Relaxed structures from a DFT study of CoCp2 adsorbed on amorphous HfO2 with 6.7 OH per nm²

They can include metastable forms and reference structures, such as a clean host or a free molecule. Learned potentials proposed many of the starting structures, and made any amorphous part.

A slab (C10CoH24Hf28O63, net moment 1 μB), relaxed in r2SCAN+rVV10 with the first 49 atoms held:
126
Lattice="11.0452 0 0 -0.3012 10.8186 0 0 0 34" pbc="T T F"
H 3.936 6.808 5
O 4.146 7.473 5.655
H 0.503 1.544 6.021
H 2.618 3.776 6.006
O 1.034 0.885 6.479
O 1.971 3.436 6.627
H 6.892 8.544 6.691
O 1.544 9.102 6.869
O 9.528 8.735 7.066
Hf 3.057 7.979 7.209
H 4.377 10.627 7.22
O 2.018 6.307 7.3
O 4.565 9.685 7.311
O 6.901 8.257 7.61
Hf -0.088 9.996 7.559
O 10.165 4.413 7.75
Hf 2.333 1.742 7.914
O 4.261 1.958 7.916
Hf 1.026 4.792 7.981
H 6.879 6.044 7.958
O 9.872 0.572 8.287
O 6.962 5.309 8.578
O 7.571 2.533 8.751
Hf 8.725 8.243 8.782
O 1.72 0.124 8.932
Hf 5.617 9.168 9.042
O 1.548 3.061 9.13
Hf 8.717 4.309 9.109
O 3.958 7.954 9.117
Hf 5.618 2.347 9.356
O 9.403 6.454 9.389
O 10.53 9.066 9.431
O 5.564 0.263 9.567
Hf 8.797 1.012 9.78
O 7.66 9.826 9.836
O 0.983 5.385 9.872
O 5.046 4.194 9.951
O 6.887 7.56 9.973
O 9.74 2.813 10.215
Hf 6.206 5.764 10.69
O 1.466 8.172 10.661
Hf 0.733 10.249 10.7
Hf -0.152 6.857 10.828
Hf 0.517 3.438 10.92
O 7.726 4.499 10.956
O 4.279 2.079 11.061
O 6.846 1.814 11.203
Hf 3.387 7.977 11.179
O 5.192 9.052 11.168
O 9.959 0.165 11.26
O 0.982 1.481 11.339
O 4.174 6.114 11.332
O 2.796 10.179 11.547
Hf 5.154 0.299 11.634
O 10.296 5.039 11.595
Hf 7.384 8.695 11.746
Hf 4.028 3.997 11.777
O 9.408 8.093 11.791
O 2.084 3.892 12.159
O 6.74 6.886 12.47
O 6.692 10.459 12.489
Hf 7.483 3.129 12.603
O 5.782 4.252 12.604
O 0.452 9.908 12.728
O 0.393 6.871 12.919
Hf 10.786 1.064 12.984
O -0.073 3.156 13.228
O 3.016 8.114 13.243
O 8.858 1.726 13.264
O 4.436 0.143 13.529
Hf 10.229 5.154 13.58
O 8.289 4.695 13.803
Hf 10.161 8.596 13.75
O 7.944 8.765 13.839
Hf 2.252 10.084 13.761
H 5.805 4.875 13.911
O 3.206 5.217 14.022
Hf 7.908 0.128 14.144
O 1.563 1.228 14.069
O 6.565 1.868 14.091
O 3.893 2.855 14.224
Hf 1.862 3.333 14.153
Hf 7.429 6.697 14.385
Hf 1.929 6.807 14.379
O 9.629 10.521 14.39
O 9.47 6.84 14.622
O 0.75 5.045 14.826
O 5.889 5.318 14.831
O 0.992 8.629 14.859
Hf 4.913 1.353 15.071
H 8.732 2.594 15.68
O 3.106 10.711 15.708
O 6.232 10.71 15.708
Hf 4.204 4.708 15.804
O 6.662 7.642 15.969
H 6.125 9.784 15.998
H 0.578 0.669 16.107
O 2.404 3.562 16.229
O 2.954 6.476 16.175
H 2.515 10.759 16.468
O 5.098 2.858 16.568
H 6.093 7.133 16.569
C 8.79 2.792 16.742
H 1.718 4.07 16.678
H 10.322 4.429 16.815
H 3.149 6.946 16.989
H 5.888 2.926 17.122
C 0.36 0.626 17.165
H 9.433 9.945 17.242
C 9.624 3.789 17.338
O 4.936 5.585 17.472
H 7.288 1.38 17.628
C 7.961 2.215 17.761
C 10.096 10.614 17.77
H 1.843 2.042 18.044
H 5.61 5.178 18.021
Co 10.018 1.839 18.104
C 1.042 1.335 18.19
C 9.413 3.734 18.731
C 8.389 2.756 18.996
C 10.4 0.056 19.149
C 0.362 1.053 19.404
H 9.922 4.326 19.476
H 9.429 10.453 19.882
H 8.02 2.484 19.973
H 0.589 1.478 20.371

A slab (C10CoH24Hf28O63, net moment 1 μB), relaxed in r2SCAN+rVV10 with the first 49 atoms held:
126
Lattice="11.0452 0 0 -0.3012 10.8186 0 0 0 34" pbc="T T F"
H 3.936 6.808 5
O 4.146 7.473 5.655
H 0.503 1.544 6.021
H 2.618 3.776 6.006
O 1.034 0.885 6.479
O 1.971 3.436 6.627
H 6.892 8.544 6.691
O 1.544 9.102 6.869
O 9.528 8.735 7.066
Hf 3.057 7.979 7.209
H 4.377 10.627 7.22
O 2.018 6.307 7.3
O 4.565 9.685 7.311
O 6.901 8.257 7.61
Hf -0.088 9.996 7.559
O 10.165 4.413 7.75
Hf 2.333 1.742 7.914
O 4.261 1.958 7.916
Hf 1.026 4.792 7.981
H 6.879 6.044 7.958
O 9.872 0.572 8.287
O 6.962 5.309 8.578
O 7.571 2.533 8.751
Hf 8.725 8.243 8.782
O 1.72 0.124 8.932
Hf 5.617 9.168 9.042
O 1.548 3.061 9.13
Hf 8.717 4.309 9.109
O 3.958 7.954 9.117
Hf 5.618 2.347 9.356
O 9.403 6.454 9.389
O 10.53 9.066 9.431
O 5.564 0.263 9.567
Hf 8.797 1.012 9.78
O 7.66 9.826 9.836
O 0.983 5.385 9.872
O 5.046 4.194 9.951
O 6.887 7.56 9.973
O 9.74 2.813 10.215
Hf 6.206 5.764 10.69
O 1.466 8.172 10.661
Hf 0.733 10.249 10.7
Hf -0.152 6.857 10.828
Hf 0.517 3.438 10.92
O 7.726 4.499 10.956
O 4.279 2.079 11.061
O 6.846 1.814 11.203
Hf 3.387 7.977 11.179
O 5.192 9.052 11.168
O 9.955 0.165 11.265
O 0.98 1.478 11.34
O 4.174 6.112 11.329
O 2.796 10.179 11.548
Hf 5.152 0.299 11.634
O 10.304 5.039 11.601
Hf 7.385 8.696 11.745
Hf 4.026 4.004 11.771
O 9.408 8.092 11.791
O 2.088 3.871 12.164
O 6.732 6.888 12.468
O 6.691 10.459 12.487
Hf 7.488 3.13 12.595
O 5.776 4.238 12.61
O 0.452 9.906 12.729
O 0.394 6.873 12.921
Hf 10.79 1.065 12.993
O -0.071 3.154 13.232
O 3.021 8.112 13.239
O 8.86 1.727 13.267
O 4.436 0.148 13.531
Hf 10.232 5.152 13.59
O 8.279 4.717 13.759
Hf 10.163 8.594 13.753
O 7.947 8.765 13.834
Hf 2.25 10.084 13.762
H 5.811 4.86 13.923
O 3.216 5.201 14.015
Hf 7.914 0.125 14.139
O 1.567 1.223 14.078
O 6.569 1.867 14.096
Hf 1.861 3.328 14.167
O 3.895 2.851 14.284
Hf 7.43 6.693 14.376
Hf 1.939 6.799 14.376
O 9.632 10.522 14.403
O 9.468 6.841 14.62
O 0.765 5.052 14.819
O 5.899 5.3 14.844
O 1.001 8.622 14.861
Hf 4.926 1.337 15.082
H 7.899 2.955 15.714
O 3.119 10.689 15.712
O 6.248 10.696 15.71
Hf 4.204 4.677 15.804
O 6.643 7.644 15.957
H 6.15 9.763 15.984
O 2.389 3.568 16.249
O 2.989 6.472 16.16
H 10.218 1.77 16.474
C 8.584 3.324 16.462
H 6.059 7.145 16.548
H 2.518 10.743 16.46
O 5.139 2.835 16.582
H 1.694 4.095 16.664
C 9.832 2.711 16.846
H 3.177 6.925 16.986
H 7.624 5.246 17.09
H 5.901 2.92 17.169
C 8.446 4.548 17.167
O 4.925 5.532 17.496
C 10.416 3.517 17.84
H 6.584 0.835 18.098
C 9.529 4.623 18.084
H 5.56 5.098 18.07
H 0.277 3.3 18.387
Co 8.508 2.875 18.475
H 9.693 5.41 18.804
C 7.126 1.382 18.857
H 8.969 0.127 19.081
C 8.395 0.984 19.396
H 5.738 3.056 19.408
C 6.683 2.55 19.543
C 8.782 1.959 20.332
C 7.742 2.954 20.392
H 9.709 1.987 20.883
H 7.753 3.833 21.018
